Simulation summary

| Compound | Space group | Case | Functional | Remark | Empty surface states below conduction bottom [eV] | Tensile surface stress averaged over directions [N/m] |
|---|---|---|---|---|---|---|
| Al2InSb3 (010) surface | Cc, monoclinic | outermost layer InAlSb2, subsurface Al2Sb2 | r²SCAN+rVV10 | - | 0.37 | 0.5 |
| Sr3AsN (100) surface | Pnma, orthorhombic | outermost layer 2 Sr, subsurface As | r²SCAN+rVV10 | The ionisation energy lies outside the usual range, so it may be wrong | 0.87 | 0.8 |
| Ni2Te3O8 (001) surface | C2/c, monoclinic | outermost layer O, subsurface Te | r²SCAN+U | - | 0.42 | 0.2 |
| La2BiCuS5 | Pnma | (001) surface, ending in Cu over S | DFT-r2SCAN | - | 0.12 | 0.8 |
| Cu2Ba2O3 (001) surface | C2/m, monoclinic | outermost layer O, subsurface Ba | DFT-r2SCAN | The ionisation energy lies outside the usual range, so it may be wrong | 1.64 | -0.6 |
| Sr3Se2S (10-10) surface | P-3m1, trigonal | outermost layer Sr (out of SrSe), subsurface Se (out of SrSe) and SrS | r²SCAN+rVV10 | - | 0.91 | -0.5 |
| Sr3Li4Si2N6 (110) surface | C2/m, monoclinic | outermost layer half a layer of Sr, subsurface N | DFT-r2SCAN | - | 1.92 | 1.5 |
| Nb2CaO4 (110) surface | Pbcm, orthorhombic | outermost layer 2 Nb, subsurface 4 O and Ca | DFT-r2SCAN | - | 1.34 | 1.8 |